Calculated properties

Si2H6 adsorbed on hydroxylated monoclinic HfO2(-111), with 2.3 terminal OH and 2.3 bridging OH per nm², coverage 0.76 per nm², intact | HSE06-D3//r²SCAN+rVV10 (remark: not checked against measurements) | ΔE_ads (negative means binding): -0.97 eV
N,N'-diisopropylacetamidine adsorbed on hydroxylated α-Al2O3(0001), with 15.3 bridging OH per nm², coverage 0.73 per nm², intact | ωB97M-V//r²SCAN+rVV10 (remark: not checked against measurements) | ΔE_ads (negative means binding): -0.99 eV
AlMe3 adsorbed on Si(100)-(2×1), with one OH and one H on each dimer, and every OH on the same side of the row, coverage 0.85 per nm², intact | RPA@PBEsol//r²SCAN+rVV10 (remark: not checked against measurements; counts from the monomer, though the vapour can be largely dimers; at best metastable, as a reacted form is lower in r2SCAN+rVV10) | ΔE_ads (negative means binding): -1.09 eV
atomic F adsorbed on hydroxylated wurtzite ZnO(10-10), with 3.0 terminal OH, 3.0 bridging OH and 3.0 H2O per nm², coverage 0.75 per nm² | r²SCAN+rVV10 (remark: not checked against measurements; a self-trapped state could be lower; the gap nearly closes, so it's sensitive to the cell and method) | ΔE_ads (negative means binding): -2.02 eV | adsorption energy per half F2 molecule consumed, free F2 as reference: -1.16 eV
SF6 adsorbed on α-quartz SiO2(0001) with 9.7 × 10¹⁴ geminal silanols per cm², coverage 0.70 per nm², intact | r²SCAN+rVV10 (remark: this method missed its lab check) | ΔE_ads (negative means binding): -0.29 eV
SiBr2 adsorbed on Si-terminated C54-TiSi2(111) precovered with 17.6 Si per nm², 1.36 nm² cell | optB88-vdW//rev-vdW-DF2 (remark: the same calculation in rev-vdW-DF2 missed its lab check on clean surfaces; the surface itself rearranges; the layer rearranges into a lower form than its reference; the layer has a lower arrangement that the search missed; the search may have missed a lower arrangement of the layer) | binding energy to the surface (negative if bound): -3.17 eV
PH3 on Al/Ni-terminated NiAl(110) | optB88-vdW//rev-vdW-DF2 (remark: the same calculation in rev-vdW-DF2 missed its lab check) | binding energy to the surface (negative if bound): -0.89 eV
Al(CH3CH(CH2)CH3)2Br on Al/Sc-terminated Al3Sc(111) | rev-vdW-DF2 (remark: this method missed its lab check) | binding energy to the surface (negative if bound): -1.94 eV | formation energy (reference phases: Al(s), HBr(g), CH4(g), H2(g)): 2.06 eV
RuO4 on Ru(0001) precovered with 0.25 ML O in hcp sites, (2×2) cell, coverage 0.99 per nm², intact | r²SCAN+rVV10 (remark: not checked against measurements; partly dissociated, with a bond stretched by over 18%; at best metastable, as a reacted form is lower in r2SCAN+rVV10) | ΔE_ads (negative means binding): -3.77 eV
N2H4 on NH-precovered Ir(111) (3.9 NH/nm²), 1.03 nm² cell | RPBE//rev-vdW-DF2 (remark: the same calculation in rev-vdW-DF2 missed its lab check on clean surfaces; the layer has a lower arrangement that the search missed; the search may have missed a lower arrangement of the layer) | binding energy to the surface (negative if bound): -0.44 eV | ΔE_ads relative to the clean surface (positive = weaker adsorption): 0.30 eV
NO adsorbed on Si-terminated TaSi2(10-12) | r²SCAN+rVV10//rev-vdW-DF2 (remark: the same calculation in rev-vdW-DF2 missed its lab check; the surface itself rearranges) | binding energy to the surface (negative if bound): -2.91 eV | formation energy (gas-phase references: NH3, H2O, H2): 1.55 eV
1,2,4-triazole adsorbed on β-Si3N4(0001) with 6.0 NH2 and 6.0 NH per nm², coverage 0.67 per nm², intact | RPBE-D3//r²SCAN+rVV10 (remark: not checked against measurements) | ΔE_ads (negative means binding): -0.70 eV
(benzene)(1,3-cyclohexadiene)ruthenium adsorbed on TiN(111), with a full layer of NH in the places of the next N, coverage 1.08 per nm², intact | r²SCAN+rVV10 (remark: not checked against measurements; an idealized termination) | ΔE_ads (negative means binding): -0.70 eV
SiMe2(NMe2)2 adsorbed on bare Si0.5Ge0.5(100), with buckled dimers (p(2×2)), coverage 0.82 per nm², intact | RPBE-D3//r²SCAN+rVV10 (remark: the same calculation in r2SCAN+rVV10 missed its lab check; one random arrangement of the alloy; at best metastable, as a reacted form is lower in r2SCAN+rVV10) | ΔE_ads (negative means binding): -1.22 eV
CH3N(CH3)CH2CHNCH3 on Ni/Si-terminated NiSi(111) | RPBE//rev-vdW-DF2 (remark: the same calculation in rev-vdW-DF2 missed its lab check) | binding energy to the surface (negative if bound): -1.02 eV | formation energy (gas-phase references: CH4, NH3, H2): 5.94 eV
AlCl on Cu(111) | r²SCAN+rVV10//rev-vdW-DF2 (remark: the same calculation in rev-vdW-DF2 missed its lab check) | binding energy to the surface (negative if bound): -2.64 eV | formation energy (reference species: Al(s), HCl(g), H2(g)): -1.87 eV